Computed values

compound	symmetry	system	functional	calculated band gap [eV]	experiment
ZrGe2	Cmcm	+3.6% uniaxial strain along [100], other dimensions held	GGA-PBE	0.0	unstrained ZrGe2 (oC12 (ZrSi2), Cmcm): band gap 0 eV (a metal, no gap)